## 4H-SiC in #186, substitutional tungsten on the silicon site, neutral defects on silicon k sites in 4H, 2 unpaired spins each, orientationally averaged
PBEsol (partly with r²SCAN force constants) + T-matrix and Boltzmann transport results
remark: the same calculation in r2SCAN missed its lab check; leaves out scattering by the defect's spin or reorientation; rough, as it's largely extrapolated to long waves; from a small supercell, whose images affect the defect strongly
κL at 300 K with 1 × 10²¹ defects/cm³: 34.5 W m⁻¹ K⁻¹